Computed values

[hybrid DFT (HSE06)] Ba2ZrOSe3 (Immm): calculated band gap = 1.7 eV
[r2SCAN+rVV10] Sc5Cl8 (pentascandium octachloride) (C2/m, No. 12): ⟨q_Bader⟩(Cl) = -0.77 e
[DFT (r2SCAN)] La2CoGeN (P21/m): electric field gradient V_zz at Co = -3.04 ×10²¹ V/m², asymmetry parameter η of the Co EFG tensor = 0.46, magnitude of e²qQ/h at the Co site = 30.9 MHz, highest ν_NQR(Co) = 6.47 MHz, electric field gradient V_zz at Ge = -1.03 ×10²¹ V/m², asymmetry parameter η of the Ge EFG tensor = 0.57
[DFT (r2SCAN)] Sc2RuAl3 (P63/mmc): local magnetic moment on Sc = 0.12 μ_B
[DFT (r2SCAN)] Nd3CuGeS7 (P63, No. 173): incompressibility = 69 GPa
[DFT (r2SCAN)] TaNiRhGa (I-4m2, No. 119): heat of formation = -0.5 eV/atom
[DFT (r2SCAN)] Ag8Zn2In (C2/m, No. 12): incompressibility = 99 GPa
[DFT (r2SCAN)] Mg2Pt2Al3 (C2/m, No. 12): interband ε_2 at 0.5 eV = 62, interband ε_2 at 0.75 eV = 39, interband ε_2 at 1 eV = 24, interband ε_2 at 1.25 eV = 16, interband ε_2 at 1.5 eV = 16, interband ε_2 at 2 eV = 20
[r2SCAN+rVV10] Cs3AsTe3 (C2/m): mean Bader basin volume V_Bader of Cs = 42.2 Å3, mean Bader basin volume V_Bader of As = 28.7 Å3, mean Bader basin volume V_Bader of Te = 56.0 Å3
[DFT (r2SCAN)] MgCu2Al (P63/mmc, No. 194): L* = 87, CIELAB a* (+ red, − green) = -8, yellowness (b*) = 8, chroma in the CIE L*a*b* colour space = 11
[DFT (r2SCAN)] Ni2Rh3Pt3 (Pmmm, No. 47): cell volume per atom = 14 Å3/atom
[DFT (r2SCAN)] ScCoSn2 (Cmcm): μ_0M = 0.061 T, spin polarization ratio at the Fermi level = 30 %